Simulation summary

Q: What does r2SCAN+D3(BJ) give for SiC (Cmmm, no. 65) (at 9 GPa)?
A: The distance from carbon to the furthest atom in its first coordination sphere is 1.363 Å and the ΔV/V is -7.273 %.

Task: estimate the r2SCAN result for V₃C₂N (Immm, no. 71) (+1.5% biaxial strain parallel to (001)).
Answer: distance from carbon to the furthest atom in its first coordination sphere 2.092 Å and ε_zz (z normal to the (001) plane) -0.885 %

Q: What does r2SCAN give for TiSi₃C₄ (Amm2, no. 38)?
A: The distance from carbon to the furthest atom in its first coordination sphere is 2.015 Å.

Task: estimate the HSE06 result for ZrSi₂C₃ (Imm2, no. 44).
Answer: distance from carbon to the furthest atom in its first coordination sphere 2.144 Å

Q: What does r2SCAN give for WNb₂CN₂ (Amm2, no. 38)?
A: The distance from carbon to the furthest atom in its first coordination sphere is 2.237 Å.

Task: estimate the r2SCAN result for Si7C (Amm2).
Answer: distance from carbon to the furthest atom in its first coordination sphere 2.135 Å

Task: estimate the r2SCAN result for PbSi₃CGe₃ (Pmm2, no. 25).
Answer: distance from carbon to the furthest atom in its first coordination sphere 1.899 Å

Task: estimate the PBEsol result for Zr₂NbC (Cmcm, no. 63) (+1% biaxial strain parallel to (010)).
Answer: distance from carbon to the furthest atom in its first coordination sphere 2.628 Å and ε_zz (z normal to the (010) plane) -0.692 %

Task: estimate the r2SCAN result for Co2C (Pnnm).
Answer: distance from carbon to the furthest atom in its first coordination sphere 1.884 Å

Task: estimate the r2SCAN result for GeSiC (Imm2, no. 44) (+1.5% [100] uniaxial strain).
Answer: distance from carbon to the furthest atom in its first coordination sphere 2.045 Å and mean strain normal to the load axis -0.260 %